First-principles data

RbKW₂O₆ (Fm3̄m) was studied in r2SCAN (remark: doubtful: the cell and its end members may not have kept one structure), where its energy of mixing from KWO3 and RbWO3 in the Pm-3m structure equals 2.442 meV/atom.